{"formula": "clean TiN(100) surface", "case": "reaction Ru(cymene)(chd) → Ru(cymene)* + chd* (Ru(cymene)(chd) = (1,3-cyclohexadiene)(p-cymene)ruthenium) at a full inhibitor layer of aniline (bound by aniline → C6H6N* + ½ H2; 4.5 per nm²), less one molecule per cell,, slab cell with a surface area of 1.78 nm²", "xc": "r2SCAN+rVV10", "remark": "not checked against measurements; a structure isn't fully relaxed; from a constrained structure, not a true saddle; the inhibitors move aside, over an unknown barrier", "ΔE_TS (vs. separated reactants) [eV]": 4.71}
{"formula": "amorphous HfO2 with 6.7 OH per nm²", "case": "(cyclopentadienyl)tris(dimethylamido)zirconium adsorbed on a full inhibitor layer of (dimethylamino)trimethylsilane (bound by SiMe3(NMe2) + H* → SiC3H9* + C2H7N; 2.5 per nm²), 1.19 nm² cell", "xc": "transition-state theory on optB88-vdW//r2SCAN+rVV10", "remark": "not checked against measurements; one patch of a glass that a learned potential made; with estimated vibrations", "Arrhenius activation energy E_a,des for desorption of the intact molecule, T = 250 °C [eV]": 0.97, "log10 k_des (k_des in s⁻¹) for desorption of the intact molecule at 150 °C": 7.4, "log10 k_des (k_des in s⁻¹) for desorption of the intact molecule at 250 °C": 9.6, "log10 k_des (k_des in s⁻¹) for desorption of the intact molecule at 350 °C": 11.1}
{"formula": "a-Si3N4 surface bearing 4.3 NH2 groups and 4.3 NH groups per nm²", "case": "H2O adsorbed on a full inhibitor layer of butyltrihydroxysilane (bound by Si(nBu)(OH)3 + NH2* → SiC4H11O3* + NH3; 3.4 per nm²), supercell area 1.16 nm², p_gas = 10 Pa", "xc": "transition-state theory on r2SCAN+rVV10", "remark": "this method missed its lab check on layers' densities and losses; one patch of a glass that a learned potential made; the slab has a lower form", "log10 θ_mol,eq (fractional, non-reactive) at 250 °C": -7.4}
{"formula": "clean Ir(111) surface", "case": "MoO2Cl2 adsorbed on a full inhibitor layer of butanethiol (bound by BuSH → C4H9S* + ½ H2; 5.7 per nm²), less one molecule per cell,, supercell area 1.59 nm², p_gas = 10 Pa", "xc": "transition-state theory on optB88-vdW//r2SCAN+rVV10", "remark": "not checked against measurements; the adsorbed precursor is ionized, so this holds only at about one per cell; with estimated vibrations", "log10 θ_mol,eq (fractional, non-reactive) at 400 °C": -5.0}
{"formula": "clean W(110) surface", "case": "reaction Mo(C6H6)2 → C12H11Mo* + H* (by C-H scission) at a full inhibitor layer of aniline (bound by aniline → C6H6N* + ½ H2; 2.7 per nm²), less one molecule per cell,, supercell area 1.48 nm², p_gas = 10 Pa", "xc": "transition-state theory on rev-vdW-DF2//r2SCAN+rVV10", "remark": "not checked against measurements; a spectator ligand has slipped on or left its metal; a structure isn't fully relaxed; an unconfirmed saddle; other bonds change too; with estimated vibrations", "base-10 logarithm of the reactive sticking coefficient, 250 °C": 0.0}
{"formula": "amorphous MoO3 with 4.1 OH per nm² (a model of molybdenum's native oxide), carrying the product of Ru(cymene)(chd) → Ru(cymene)* + chd", "case": "reaction Ru(cymene)* + H2 → RuH(cymene)* + H* (with that H on an atom that held the fragment), 1.46 nm² cell", "xc": "optB88-vdW//r2SCAN+rVV10", "remark": "not checked against measurements; a lower path may exist; from a constrained structure, not a true saddle; includes a rearrangement of the surface; one patch of a glass that a learned potential made; the precursor's own reaction is doubtful", "surface reaction barrier starting from the adsorbed state [eV]": 0.32}
{"formula": "a-SiO2 (4.1 OH/nm²)", "case": "reaction [C6H5O]* + HfCl4 → Cl* + [C6H5O]HfCl3 at a full inhibitor layer of phenol (bound by phenol + OH* → C6H5O* + H2O; 4.1 per nm²), supercell area 1.45 nm², p_gas = 10 Pa", "xc": "transition-state theory on rev-vdW-DF2//r2SCAN+rVV10", "remark": "not checked against measurements; one patch of a glass that a learned potential made; the slab has a lower form; with estimated vibrations", "common logarithm of the net per-site reaction rate in s⁻¹ at 150 °C, competition from other reactions ignored": -25.2, "common logarithm of the net per-site reaction rate in s⁻¹ at 250 °C, competition from other reactions ignored": -20.6, "common logarithm of the net per-site reaction rate in s⁻¹ at 350 °C, competition from other reactions ignored": -17.4}
{"formula": "amorphous Al2O3 with 7.2 OH per nm²", "case": "inhibitor layer of (3-aminopropyl)triethoxysilane (bound by APTES + H* → SiC7H18NO2* + C2H6O), 1.11 nm² cell", "xc": "optB88-vdW//r2SCAN+rVV10", "remark": "r2SCAN+rVV10 missed its lab check on layers' densities and losses; one more molecule would fit; one patch of a glass that a learned potential made; the slab has a lower form", "differential reaction energy per molecule between coverages of 0 and 0.9 nm⁻² [eV]": -2.28}
{"formula": "w-CoO(0001) with a bridging OH density of 5.7 × 10¹⁴ cm⁻² (Co native oxide model)", "case": "reaction O-H* + Ru(tmm)(CO)3 → O-Ru(CO)3(tmm·H)* (Ru(tmm)(CO)3 = tricarbonyl(trimethylenemethane)ruthenium) at a full inhibitor layer of butanethiol (bound by BuSH + OH* → C4H9S* + H2O; 5.7 per nm²), less one molecule per cell,, supercell area 1.40 nm², p_gas = 10 Pa", "xc": "transition-state theory on r2SCAN+rVV10", "remark": "not checked against measurements; a higher saddle may lie on the way; from a constrained structure, not a true saddle; other bonds change too; with estimated vibrations", "common logarithm of the net per-site reaction rate in s⁻¹ at 150 °C, competition from other reactions ignored": -30.8, "common logarithm of the net per-site reaction rate in s⁻¹ at 250 °C, competition from other reactions ignored": -25.0, "common logarithm of the net per-site reaction rate in s⁻¹ at 350 °C, competition from other reactions ignored": -21.5}
{"formula": "hydroxyl-covered hexagonal La2O3(0001) (OH coverage 10.0 nm⁻²)", "case": "reaction O-H* + HfCp(NMe2)3 → O-Hf(NMe2)3* + CpH (HfCp(NMe2)3 = (cyclopentadienyl)tris(dimethylamido)hafnium), slab cell with a surface area of 1.20 nm²", "xc": "HSE06-D3(BJ)//r2SCAN+rVV10", "remark": "r2SCAN+rVV10 missed its lab check on barriers; a lower path may exist; includes a rearrangement of the surface; other bonds change too; the slab has a lower form; the surface has many forms, and lower ones may exist", "surface reaction barrier starting from the adsorbed state [eV]": 0.72}
{"formula": "(0001) face of ruthenium with atomic oxygen adsorbed in one of every four hcp hollows (2×2 periodicity)", "case": "reaction [C6H6N]H* + Ru(EtCp)2 → [C6H6N]Ru(EtCp)* + EtCpH (Ru(EtCp)2 = bis(ethylcyclopentadienyl)ruthenium) at a full inhibitor layer of aniline (bound by aniline → C6H6N* + ½ H2; 4.0 per nm²), less one molecule per cell,, supercell area 1.76 nm², p_gas = 10 Pa", "xc": "transition-state theory on r2SCAN+rVV10", "remark": "not checked against measurements; with estimated vibrations", "log10 of the prefactor of the reaction from the adsorbed state in s⁻¹ at 250 °C": 14.1, "log10 of the surface reaction rate constant relative to the adsorbed state, k in s⁻¹, T = 250 °C": -8.6}
{"formula": "clean Mo(110) surface", "case": "reaction [C4H11O3Si]H* + MoCl5 → [C4H11O3Si]MoCl4* + HCl at a full inhibitor layer of butyltrihydroxysilane (bound by Si(nBu)(OH)3 → SiC4H11O3* + ½ H2; 5.2 per nm²), slab cell with a surface area of 1.54 nm²", "xc": "r2SCAN+rVV10", "remark": "an unconfirmed saddle; the reference layer relaxed to a lower form", "reacting H-Cl distance at the transition state [Å]": 1.31, "reacting Mo-O distance at the transition state [Å]": 1.94, "reacting O-H distance at the transition state [Å]": 1.96, "reacting Mo-Cl distance at the transition state [Å]": 4.03}
{"formula": "clean Co(0001) surface", "case": "reaction [C4H9S]* + CoCp2 → C5H5* + [C4H9S]Co(C5H5) (CoCp2 = bis(cyclopentadienyl)cobalt) at a full inhibitor layer of butanethiol (bound by BuSH → C4H9S* + ½ H2; 6.1 per nm²), less one molecule per cell,, slab cell with a surface area of 1.47 nm²", "xc": "rev-vdW-DF2//r2SCAN+rVV10", "remark": "not checked against measurements; a structure isn't fully relaxed; an inhibitor lifts off the surface, over an unknown barrier; from a constrained structure, not a true saddle; its electronic state is in doubt", "ΔE_TS (vs. separated reactants) [eV]": 2.32, "surface reaction barrier starting from the adsorbed state [eV]": 2.75}
{"formula": "hydroxylated wurtzite ZnO(0001), with 5.6 bridging OH per nm²", "case": "MoCl5 adsorbed on a full inhibitor layer of aniline (bound by aniline + OH* → C6H6N* + H2O; 4.9 per nm²), 1.44 nm² cell, gas at 10 Pa", "xc": "transition-state theory on rev-vdW-DF2//r2SCAN+rVV10", "remark": "not checked against measurements; the adsorbed precursor is ionized, so this holds only at about one per cell; the polar slab has an unscreened field; with estimated vibrations", "log10 θ_mol,eq (fractional, non-reactive) at 400 °C": -7.6}
{"formula": "disordered RuO2 layer on Ru(0001), with 3.8 OH per nm² (a model of ruthenium's native oxide)", "case": "tetrakis(dimethylamido)hafnium adsorbed on a full inhibitor layer of acetylacetone (enol) (bound by Hacac + OH* → C5H7O2* + H2O; 2.5 per nm²), 1.57 nm² cell", "xc": "transition-state theory on optB88-vdW//r2SCAN+rVV10", "remark": "not checked against measurements; its electronic state is in doubt; one patch of a glass that a learned potential made; with estimated vibrations", "Arrhenius activation energy E_a,des for desorption of the intact molecule, T = 250 °C [eV]": 1.60, "log10 k_des (k_des in s⁻¹) for desorption of the intact molecule at 150 °C": 3.1, "log10 k_des (k_des in s⁻¹) for desorption of the intact molecule at 250 °C": 6.8, "log10 k_des (k_des in s⁻¹) for desorption of the intact molecule at 350 °C": 9.2}
{"formula": "clean Pt(111) surface", "case": "reaction Ru(acac)3 → Ru(acac)2* + acac* (Ru(acac)3 = tris(acetylacetonato)ruthenium), slab cell with a surface area of 1.67 nm²", "xc": "optB88-vdW//r2SCAN+rVV10", "remark": "not checked against measurements; a structure isn't fully relaxed; its electronic state is in doubt", "reaction energy with the products still adsorbed and the surface annealed, referenced to the separated reactants [eV]": -2.20}
{"formula": "bare TaN(100), cubic phase, distorted", "case": "bis(ethylbenzene)molybdenum adsorbed, supercell area 1.54 nm², p_gas = 10 Pa", "xc": "transition-state theory on rev-vdW-DF2//r2SCAN+rVV10", "remark": "not checked against measurements; a structure isn't fully relaxed; its electronic state is in doubt; the adsorbed molecule has a nearly broken bond; the ideal slab's distortion is peculiar to this cell", "log10 θ_mol,eq (fractional, non-reactive) at 250 °C": -3.7}
{"formula": "clean Cu(111) surface", "case": "reaction SiMe2Cl2 → SiC2H6Cl* + Cl* (SiMe2Cl2 = dichlorodimethylsilane), slab cell with a surface area of 0.88 nm²", "xc": "optB88-vdW//r2SCAN+rVV10", "remark": "not checked against measurements", "energy change of reaction from isolated reactants to adsorbed products [eV]": -0.75}
{"formula": "Si0.5Ge0.5(100)-(2×1), with one H on each dimer atom versus amorphous Si3N4 with 4.3 NH2 and 4.3 NH per nm²", "case": "initial uptake of MoF6 with no inhibitor, precursor at 10 Pa", "xc": "transition-state theory on r2SCAN+rVV10 (no better than guessing on published processes)", "remark": "this method missed its lab check on sticking probabilities; first steps on ideal surfaces, not a film's selectivity; one patch of a glass that a learned potential made; the slab has a lower form; this approach missed its lab check on selectivity; uptake on H-terminated SiGe may be too high", "log10[R(H/SiGe)/R(Si3N4)] at T = 400 °C": -5.8, "log10[R(H/SiGe)/R(Si3N4)] at T = 550 °C": -4.2}
{"formula": "(2×1)-reconstructed Si0.5Ge0.5(100) with each dimer atom capped by one H", "case": "reaction Ge-H* + Si3H8 → Ge-SiH(SiH3)2* + H2, supercell area 1.22 nm², p_gas = 10 Pa", "xc": "transition-state theory on HSE06-D3(BJ)//r2SCAN+rVV10", "remark": "r2SCAN+rVV10 missed its lab check on sticking probabilities; one random arrangement of the alloy", "Arrhenius activation energy referenced to the adsorbed state at 250 °C [eV]": 1.85, "log10 of the surface reaction rate constant relative to the adsorbed state, k in s⁻¹, T = 250 °C": -5.2, "log10 k_r (reverse reaction, k_r in s⁻¹) at 250 °C": -10.2, "base-10 logarithm of the reactive sticking coefficient, 250 °C": -16.5}
{"formula": "hydroxylated monoclinic ZrO2(-111), with 4.5 bridging OH per nm², carrying the product of Ru(chd)(CO)3 → Ru(chd)(CO)2* + CO", "case": "reaction Ru(chd)(CO)2* + H2 → RuH(CO)2(chd·H)*, slab cell with a surface area of 1.33 nm²", "xc": "HSE06-D3(BJ)//r2SCAN+rVV10", "remark": "not checked against measurements; other bonds change too; the path runs on past a lower product; the reference surface relaxed to a lower form", "energy change of reaction from isolated reactants to adsorbed products [eV]": 0.53}
{"formula": "hydroxylated rutile SnO2(110), with 4.7 terminal OH and 4.7 bridging OH per nm²", "case": "reaction O-[C3H9Si]* + MoCl5 → O-MoCl4* + [C3H9Si]Cl at a full inhibitor layer of (dimethylamino)trimethylsilane (bound by SiMe3(NMe2) + H* → SiC3H9* + C2H7N; 2.3 per nm²), less one molecule per cell,, 1.29 nm² cell", "xc": "r2SCAN+rVV10", "remark": "not checked against measurements; a higher saddle may lie on the way; an unconfirmed saddle; sensitive to the slab's thickness", "ΔE_TS (vs. separated reactants) [eV]": 2.35, "surface reaction barrier starting from the adsorbed state [eV]": 3.78}
{"formula": "H/Si(110) (1 H on each first-layer Si)", "case": "reaction Si-H* + GeCl4 → Si-GeCl3* + HCl, slab cell with a surface area of 1.25 nm²", "xc": "HSE06-D3(BJ)//r2SCAN+rVV10", "remark": "r2SCAN+rVV10 missed its lab check on barriers", "surface reaction barrier starting from the adsorbed state [eV]": 2.34, "ΔE_TS (vs. separated reactants) [eV]": 1.91}
{"formula": "Cu2O(100) with 5.6 bridging OH per nm² (a model of copper's native oxide), carrying the product of O-H* + CoCp2 → O-Co(C5H5)* + CpH", "case": "H2 adsorbed, supercell area 1.43 nm², p_gas = 10 Pa", "xc": "transition-state theory on rev-vdW-DF2//r2SCAN+rVV10", "remark": "not checked against measurements; a bond of the adsorbed molecule is much longer than in the gas; the precursor's own reaction is doubtful", "log10 θ_mol,eq (fractional, non-reactive) at 250 °C": -8.2}